Compound; Symmetry; Method; ħω_p [eV]; Root-mean-square Fermi velocity [×10⁵ m/s]; ρ0λ product [×10⁻¹⁶ Ω m²]; ħω_p,min [eV]; Largest principal plasma frequency [eV]; ρλ along the most favorable axis [×10⁻¹⁶ Ω m²]
trigonal Al₂Cu₃FeHf₂; P3m1, No. 156; r2SCAN; 2.90; 3.36; 21.6; 1.37; 3.42; 15.8